HISS gives HgNa2SiSe4 (I-42m, tetragonal) an elastic constant C33 of 57.09 GPa, an elastic constant C44 of 1.80 GPa, a Γ-point frequency of the computational cell's topmost phonon branch of 454.4 cm-1 and a Voigt-Reuss-Hill Poisson ratio ν_VRH of 0.408.
LDA predicts that CdZrSeO6 (P312) has an elastic constant C33 of 140.4 GPa, an elastic constant C44 of 30.84 GPa, a Voigt-Reuss-Hill Poisson ratio ν_VRH of 0.347, a vL (polycrystal) of 5.738 km s⁻¹, a polycrystalline transverse sound velocity of 2.778 km s⁻¹ and a θD from elastic constants of 405.1 K.
PBEsol gives Ba2Zn3Ag (R-3m) an elastic constant C33 of 53.99 GPa, an elastic constant C44 of 18.19 GPa, a polarization-averaged intraband plasma energy of 4.339 eV, an in-plane Drude plasma frequency of 4.423 eV, an ωp ∥ c of 4.164 eV and a bulk resistivity × MFP, directional mean of 11.24 10⁻¹⁶ Ω m².
PBEsol predicts that VNbMoP3 (R3) has an elastic constant C33 of 430.5 GPa, an elastic constant C44 of 194.0 GPa, a Voigt-Reuss-Hill Poisson ratio ν_VRH of 0.240, a vL (polycrystal) of 7.652 km s⁻¹, a polycrystalline transverse sound velocity of 4.477 km s⁻¹ and a θD from elastic constants of 609.6 K.